Calculations on orthorhombic PdP₂O₆ (space group Pmna) with r2SCANh yield a theoretical band-gap energy of 3.32 eV. Calculations on rhombohedral GaBiF₆ (space group R3̄) with GGA-PBEsol yield an elastic constant C13 of 13.23 GPa, an elastic constant C33 of 54.63 GPa, an elastic constant C44 of 33.29 GPa, a Poisson's ratio ν_H in the Hill approximation of 0.013, a longitudinal acoustic velocity (polycrystalline average) of 2.698 km s⁻¹ and a transverse wave speed c_T in a polycrystalline solid of 1.895 km s⁻¹. Calculations on YZn2Ge (space group P4/mmm) with SCAN+rVV10 yield an enthalpy of formation of -0.45 eV per atom. Calculations on tetragonal ordered Hf₀.₅Ti₁.₅Cu (space group P4mm) with GGA-PBEsol yield an in-plane ρ_0 × λ (⊥ c) of 15.18 10⁻¹⁶ Ω m², a ρλ along the c-axis of 24.05 10⁻¹⁶ Ω m², a Poisson's ratio ν_H in the Hill approximation of 0.308, a longitudinal acoustic velocity (polycrystalline average) of 5.184 km s⁻¹, a transverse wave speed c_T in a polycrystalline solid of 2.729 km s⁻¹ and a θ_D from elastic constants of 363.4 K.